| Compound | Space group | Method | Result |
|---|---|---|---|
| LiTlSr$_{2}$Br$_{6}$ | R3, #146 | r²SCAN+rVV10 shifted to the HSE06 gap | threshold energy for direct absorption of 1 per micrometer 4.83 eV; calculated blueshift of the absorption onset from the bandgap 0.04 eV; threshold energy for direct absorption of 10 per micrometer 5.24 eV; α$_{dir}$(589 nm) 0.00 per μm; ideal solar cell efficiency η (thickness L = 0.5 μm, direct absorption) 0.0 % |
| Te$_{3}$Se | Im-3m, #229 | r²SCAN+rVV10 | average QTAIM atomic volume of Te 30.2 Å³; average QTAIM atomic volume of Se 26.8 Å³ |
| La$_{2}$MnAl$_{3}$ | R-3m, #166 | DFT-r2SCAN | unscreened intraband plasma energy 3.77 eV; minimum Drude plasma frequency over polarization directions 3.68 eV; energy of the lowest plasmon mode 12.89 eV; negative of the ratio of the real to the imaginary part of the permittivity at 633 nm 0.25; solar absorptivity of the opaque material 37 %; luminous transmittance of a 10 nm thick film 20 % |
| Hf$_{2}$IrPd | Fm-3m, #225 | DFT-r2SCAN | wavelength of the reflectance dip 470 nm; reflectance R(λ$_{dip}$) 23 % |